DFT results

According to HSE06, Si dangling bond back-bonded to two Si and one O near the Al2O3/Si(001) interface (distance from interface 2 0.6 Å, within Si, underside (001) face adjoining Al2O3) (remark: one site in one model; this method failed its lab check) has an ε(0/-1) − E_VBM, a-Al2O3 of 3.93 eV and a trap depth below the conduction band of amorphous Al2O3, 0/-1 transition of 1.51 eV.
At the B3LYP-D4/C-PCM level, the second transition state in the aqueous cleavage of the Si-O bond of Si(OSi(OH)3)2F-OSi(OH)3 (a cluster model of SiO2) by OH⁻ (3 further explicit waters, etchant at 1 mol/L, associative path; at this point: Si-O breaks) shows a length of the Si–O bond to the leaving group of 2.268 Å and a magnitude of the unstable-mode frequency of 170 cm-1.
According to ωB97X-D3(BJ), gaseous GeCl2I⁺ (singlet, cation of: dichloroiodogermyl radical) has a germanium–chlorine distance (centre to ligand) of 2.051 Å, a germanium–iodine distance of 2.368 Å, an angle subtended at Ge by two Cl atoms of 116 degrees and a Cl–Ge–I angle of 122 degrees.
At the RPBE//rev-vdW-DF2 level, surface-bound CH3CH2CH2CH3 on silicon-terminated CoSi2(111) (remark: the same calculation in rev-vdW-DF2 missed its lab check) shows an energy of adsorption (negative = exothermic) of 0.19 eV and a ΔEf [CH4(g)/H2(g) reference] of 2.57 eV.
At the DD-PBE0 on HSE06 geometries level, an interstitial boron atom (B_{i}) in 4H-silicon carbide (4H polytype, charge 0, spin 1/2, about Cs symmetry, nucleus: Si with 4 C at 1.86 to 1.90 Å, 4.38 Å from the atom with the most spin, mean of 2 alike) (remark: this charge is never the stable one; rough, as it's sensitive to the k-mesh; the isotropic part lacks core polarization) shows an isotropic part of the ²⁹Si hyperfine tensor of -12.9 MHz and an anisotropic part b of the silicon-29 hyperfine interaction (where A∥ = a + 2b) of -1.01 MHz.
According to transition-state theory on HSE06-D3(BJ)//r²SCAN+rVV10, the reaction [C5H7O2]* + Mo(MeCp)(CO)2(NO) → [C5H7O2]Mo(MeCp)(CO)(NO)* + CO (Mo(MeCp)(CO)2(NO) = dicarbonyl(methylcyclopentadienyl)(nitrosyl)molybdenum) at a full inhibitor layer of acetylacetone (enol) (bound by Hacac + OH* → C5H7O2* + H2O; 3.6 per nm²), less one molecule per cell, on amorphous Al2O3 surface bearing 7.2 OH groups per nm² (lateral cell area 1.11 nm², under 10 Pa of gas) (remark: not checked against measurements; an unconfirmed saddle; one patch of a glass that a learned potential made; the slab has a lower form; with estimated vibrations) has a log₁₀ of the net reaction rate per surface site (s⁻¹) at 150 °C, side reactions ignored of -26.7, a log₁₀ of the net reaction rate per surface site (s⁻¹) at 250 °C, side reactions ignored of -22.1 and a log₁₀ of the net reaction rate per surface site (s⁻¹) at 350 °C, side reactions ignored of -19.0.
At the transition-state theory on r²SCAN+rVV10 level, the reaction SiMe3(NMe2) → C5H14NSi* + H* (by C-H scission; SiMe3(NMe2) = (dimethylamino)trimethylsilane) on bare Ru(0001) (1.01 nm² cell, gas at 10 Pa) (remark: this method missed its lab check on sticking probabilities) shows a kB T² d ln k/dT for the reaction from the adsorbed state at 250 °C of 0.18 eV, a log10 of the attempt frequency for reaction from the adsorbed state in s⁻¹ at 250 °C of 12.0, a log10 of the rate constant from the adsorbed state in s⁻¹ at 250 °C of 10.2, a log10 of the rate constant of the reverse reaction in s⁻¹ at 250 °C of 2.9 and a log10 of the reaction probability at 250 °C of 0.0.
At the rev-vdW-DF2 level, the bond scission of adsorbed SiBrN(CH3)2 that gives N(CH3)2* and SiBr* on Si-terminated MoSi2(112) with the tetragonal crystal structure (remark: this method missed its lab check) shows an activation energy from the adsorbed reactant of 0.09 eV.
At the LAK on r²SCAN geometries level, an In atom (bonded to 6 O; 3.02 Å from the defect) at interstitial H (charge -1; as a hydroxyl; nearest metals Zn at 2.4 Å, In at 2.6 Å, In at 2.6 Å, In at 3.0 Å and In at 3.0 Å) in amorphous In-Ga-Zn oxide (In:Ga:Zn = 4:2:3) (remark: such values missed their lab check, which had only other elements; a learned potential made the glass; it may ionize in a larger cell; metals trap two of the electrons, and in HSE06 such forms are almost never as stable as charge +1; includes a lasting rearrangement of the glass; the sign means little, as η is near 1) shows a ¹¹⁵In quadrupole coupling C_Q (eQV_zz/h) of -54 MHz.
According to HSE06, a nitrogen antisite on the aluminum site (N_{Al}) in wurtzite aluminum nitride (P6_3mc, No. 186) (charge +3, spin 1/2, about Cs symmetry, nucleus: Al with 4 N at 1.88 to 1.91 Å, 3.37 Å from the atom with the most spin) has a quadrupole coupling constant CQ(²⁷Al) of 2.26 MHz, an electric field gradient asymmetry parameter of 0.23 and a Voronoi atomic spin population ρ of -0.001 electrons.
According to r²SCAN+rVV10, the reaction H2S → SH* + H* (dissociative adsorption) on non-crystalline InGaZnO4 with an adsorbate-free surface (in-plane supercell area of 1.16 nm²) (remark: one patch of a glass that a learned potential made) has an energy of the slab's highest occupied state with respect to vacuum prior to reaction of -7.24 eV, an E_LUMO − E_vac of the slab before reaction of -5.32 eV and a change in the cell's outward dipole (with the products adsorbed, from the surface before the step) of 0.43 e Å.
At the r²SCAN-D4//ωB97X-D3(BJ) level, the gas-phase dissociative ionization e⁻ + SiCl2(SMe) → SiCl2 + SMe⁺ + 2 e⁻ (remark: not checked against measurements) shows a thermochemical reaction threshold ΔE(0 K) of 11.22 eV.
At the r²SCAN+rVV10 level, an unsupported 8-cation-layer slab model of the (110) surface of cubic fluorite CeO2 (Fm-3m) (surface oxygen replaced by fluorine (2 F per O), 2 O exchanged per side per 42 Å²) (remark: the same calculation in HSE06 missed its lab check; the k-mesh can miss a band edge) shows an E_vac − E_VBM(bulk) averaged over both surfaces of 9.45 eV.
At the r²SCAN-D4//PBE0-D3(BJ) level, the gas-phase reaction [Ba(OiPr)2]2 → 2 Ba(OiPr)2 (remark: not checked against measurements) shows an enthalpy change of dissociation at 298 K of 206.4 kJ mol⁻¹.
According to rev-vdW-DF2 on r²SCAN+rVV10 geometries, single Sn atom on freestanding h-BN monolayer with a 21.8° tilt grain boundary of pentagon-heptagon (5-7) pairs containing B-B bonds (remark: the same calculation in r2SCAN+rVV10 missed its lab check) has a depth of the deepest binding site below the free-atom energy (positive if bound) of 0.99 eV, an energy at the penetration transition state, referenced to the free atom of 4.78 eV, an energy of the most strongly bound site measured from the adatom state on the pristine sheet of -0.47 eV and an energy change from an adatom on the pristine sheet to the transition state for crossing the sheet of 5.30 eV.
At the ωB97X-D3(BJ) level, gaseous IrBr(CO)2⁻ (doublet, anion of: bromodicarbonyliridium) shows a Hirshfeld charge on Ir of -0.13 e, a Hirshfeld charge on Br of -0.43 e, a least positive Hirshfeld partial charge among the CO ligands of -0.23 e, a maximum Hirshfeld partial charge among the CO ligands of -0.21 e, a Hirshfeld atomic spin population of iridium of 0.55 and a Hirshfeld atomic spin population of bromine of 0.09.
At the PBE0-D3(BJ) level, the gas-phase reaction Ti(C5Me5)(OMe)3 + NH3 → Ti(C5Me5)(NH2)(OMe)2 + MeOH (remark: not checked against measurements; the saddle lies below the separated products; the barrier from the reactants' complex may be much higher) shows a one-step activation enthalpy at 298 K relative to the separated reactants of 53.7 kJ mol⁻¹ and an entropy of the transition state relative to the separated reactants at 298 K and 1 bar, single step of -180 J/(mol K).
According to r²SCAN+rVV10, Pca2₁ HfO2 with 6.25% Co on cation sites, compensated by vacancies on 3.12% of O sites (fully relaxed, single Hf30Co2O62 SQS) (remark: not checked against measurements) has a mean electronic dielectric constant of 4.70.
According to r²SCAN+rVV10, Pca2₁ ZrO2 with 3.12% Mg on cation sites, compensated by vacancies on 1.56% of O sites ((111) film, -1% biaxial strain, Zr31MgO63 SQS cell, homogeneous polarization switching via the tetragonal phase) (remark: not checked against measurements) has a polarization reversal barrier of 31.2 meV per formula unit, an energy of the switched state relative to the initial state, with the dopant sites unchanged of 9.1 meV per formula unit, a spontaneous polarisation along c, taken as half the switched charge of 51.0 μC/cm2 and a projection of the spontaneous electric polarisation onto the film normal of 30.1 μC/cm2.
According to HSE06 on r²SCAN geometries, an O atom (neighbours Ga at 1.88 Å (which has 4 O), Ga at 1.92 Å (5 O), Zn at 1.93 Å (5 O); 2.4 Å from the defect) at interstitial H (charge -1; as H on metal; nearest metals Ga at 1.7 Å, Ga at 2.0 Å, Ga at 2.5 Å, Zn at 2.9 Å and Ga at 3.1 Å) in amorphous Ga-Zn-O with Ga:Zn = 5:1 (remark: such values missed their lab check; a learned potential made the glass; usually not the lowest form at this charge) has a ¹⁷O quadrupole coupling C_Q (eQV_zz/h) of 4.93 MHz and a quadrupolar asymmetry parameter ηQ of 0.05.
At the PBEsol level, antipolar orthorhombic (Pbca) Hf0.5Zr0.5O2 with La on 6.25% of the cation sites and compensating vacancies on 1.56% of the O sites (clamped to the polar phase's (111) plane at -1% biaxial strain, in its own lowest orientation, one quasi-random Hf15Zr15La2O63 cell) (remark: not checked against measurements) shows a calculated electronic band gap (counting any defect levels) of 3.56 eV.
According to r²SCAN+rVV10, the reaction GeH4(g) + Cl* → H* + GeH3Cl(g) (exchange with a surface group; the two bonds swap partners) at a surface Si atom on Cl-passivated Si(001)-(2×1) with +1.5% biaxial in-plane strain (A = 2.44 nm² per surface cell) has a formed H-Si bond length in the final state (FS) of 1.49 Å.
At the r2SCAN level, diffusion of lanthanum-site tin via lanthanum vacancies in hexagonal lanthanum oxide (P-3m1, No. 164) (path: the lowest for long-range travel within one plane, charge -2) (remark: a rival form or path lies close; depends on the cell's size; not checked against measurements) shows an Em(ΔV/V0 = -1.5%, hydrostatic strain) of 1.644 eV, an Em(ΔV/V0 = +1.5%, hydrostatic strain) of 1.319 eV, a hopping barrier for (001) biaxial strain of -2% of 1.567 eV, a minimum hopping barrier among orientations at ε = -1% under uniaxial stress σ ∥ [100] of 1.423 eV and a minimum hopping barrier among orientations at ε = +1% under uniaxial stress σ ∥ [100] of 1.489 eV.
According to ωB97X-D3(BJ), the gas-phase abstraction reaction of MoO2Br2 with SiH3 to give MoO2Br and SiH3Br has a ΔS_rxn at 298 K and 1 bar of 19.3 J/(mol K) and a zero-point energy correction to the reaction enthalpy of 7.1 kJ mol⁻¹.
According to r²SCAN+rVV10//rev-vdW-DF2, the NO(ads) layer on TiSi(210) (Si-term., b < c < a) (in-plane cell area 0.97 nm²) (remark: not checked against measurements; the surface itself rearranges; at best metastable in rev-vdW-DF2) has an E_ads per adsorbate at 12.3 nm⁻² (average, negative = bound) of -2.14 eV.
According to rev-vdW-DF2, CH3F adsorbed on Cu(111) has a d_C–H of the adsorbed species of 1.10 Å and a d_C–F of the adsorbed species of 1.41 Å.
According to ωB97M-V//ωB97X-D3(BJ), the dissociation of gaseous TiOCl⁺ into TiCl and O⁺ (remark: not checked against measurements) has a 0 K dissociation energy of 12.49 eV.
At the r²SCAN+rVV10 level, Ga-doped anatase TiO2 (3 Ga substituting for Ti and 1 interstitial Ga per 16 formula units) (lowest-energy config. found, stress σ = 0, s.g. P1) (remark: not checked against measurements) shows a shortest cell length of 3.807 Å, a median of the lattice constants a, b and c of 3.823 Å, a longest lattice parameter of 9.452 Å, a formula-unit volume of 34.38 Å^3 and a Δr_max from ideal atomic positions of 0.49 Å.
According to ωB97X-D3(BJ), the reactant-complex minimum on the gas-phase potential energy surface for SiCl3(CH2CH2CH3) + Si(OCH3)(OSiH3)3 → SiCl2(OCH3)(CH2CH2CH3) + SiCl(OSiH3)3 (singlet; second reactant: a molecular model of a methoxy group; surface modeled: silica) has an entropy with respect to the infinitely separated reactants (298 K, 1 bar) of -202.8 J/(mol K) and a Hirshfeld charge of the first reactant fragment of 0.09 e.
At the r2SCAN level, Cl at the Σ5 symmetric tilt grain boundary on the (310) plane with [001] tilt axis in fcc Rh (one impurity atom per 0.91 nm²) (remark: only its sign was checked against measurements) shows a ΔW_sep per solute atom (Rice-Wang), solute at the most stable site of either fracture surface, negative for embrittlement of -3.84 eV and a W_sep(segregated) − W_sep(clean), solute at the lowest-energy site on either fracture surface of -0.67 J/m2.
According to r²SCAN+rVV10, a free-standing Hf0.5Zr0.5O2 slab (parent phase: monoclinic P21/c, orientation: (011), cation layers: 8) (alternating planes of hafnium and zirconium, subjected to a biaxial strain of -3%, pristine surfaces) (remark: not checked against measurements) has a ⟨dM–O⟩ for μ_2-O at the lower-E_vac surface of 1.99 Å, an average Bader charge of O bonded to 2 cations at the surface with the lower vacuum level of -1.24 e, a ⟨dM–O⟩ for μ_3-O at the lower-E_vac surface of 2.11 Å and an average Bader charge of O bonded to 3 cations at the surface with the lower vacuum level of -1.32 e.
According to r²SCAN+rVV10, the reaction Si-Si + NH3 → Si-NH2 + H-Si of one molecule with one Si-Si bond in amorphous SiO_x (x = 1.5) in a supercell of composition Si44O66 (at one representative 2.33 Å bond, attacked Si coordinated to 3 O and 1 Si, leaving Si coordinated to 1 O and 3 Si at 104°, 108° and 114° to that bond) (remark: this method missed its lab check on reaction energies; the glass is a bond-switching model) has a ΔrG at 25 °C and gas partial pressures of 1 bar each of 0.58 eV, a ΔrG at 400 °C and gas partial pressures of 1 bar each of 1.20 eV and a ΔrG at 900 °C and gas partial pressures of 1 bar each of 1.97 eV.